* baddeleyite (O₂Zr), (Hf_Zr + La_Zr) complex, charge 0, spin 1/2, about C1 symmetry, nucleus: Zr with 7 O at 2.04 to 2.25 Å, 3.19 Å from the atom with the most spin: PBEsol on HSE06 geometries (remark: a lower, rearranged state exists) quadrupolar coupling constant of ⁹¹Zr -21.5 MHz, spin-up minus spin-down electron count in the atom's Voronoi cell -0.003 electrons